Simulation summary

[DD-PBE0 on HSE06 geometries] hafnium(IV) oxide in Pca2_1, Al–vacancy complex (Al(Hf)–V(O)), charge 0, spin 1/2, on the O site with 4 Hf at a mean 2.18 Å, about C1 symmetry, nucleus: Hf with 6 O at 2.03 to 2.25 Å, 3.42 Å from the atom with the most spin (remark: hardly checked against measurements for such a metal; the electron may be partly the host's own; the orbital term is left out, and may be large; the isotropic part lacks core polarization): isotropic ¹⁷⁷Hf hyperfine coupling a = 23.9 MHz, axial ¹⁷⁷Hf hyperfine coupling b (A∥ = a + 2b) = 7.17 MHz